formula; symmetry; functional; remark; result
Ti3NbMoGe3; P4mm; SevenNet-l3i5 (machine-learned potential); doubtful: it relaxed to a cell whose proportions differ from the given one's by over 8%; formation energy -0.3 eV per atom
In5P2As3; #119; MGGAC; -; mean electron effective mass 0.09 electron masses
Zn2CsRbAs2; #164; HSE06 hybrid DFT; -; calculated band gap 1.0 eV
AlTaZr; #74; rMS-RPBEl; -; calculated band gap 0.0 eV